Simulation summary

| crystal | space group | case | functional | lattice thermal conductivity [W/(m K)] | isotopically pure lattice thermal conductivity [W/(m K)] | lattice thermal conductivity in 100 nm grains [W/(m K)] | lattice thermal diffusivity [mm²/s] | isochoric heat capacity [MJ/(m³ K)] | heat capacity weighted anharmonic linewidth percent of frequency |
|---|---|---|---|---|---|---|---|---|---|
| Mg₃In₂S₆ | R3 | calculated at 600 K | r2SCAN+rVV10 | 1.9 | 2.0 | 1.4 | 1.2 | 1.65 | 3.3 |